Computed values

## cubic RbPaO3 (Pm-3m)
r²SCAN with the gap of HSE06, with independent particles results
maximum principal index of refraction at λ = 450 nm: 2.01

## monoclinic Mg3WO6 (P21/c)
r²SCAN with the gap of HSE06, with independent particles results
maximum principal index of refraction at λ = 450 nm: 2.20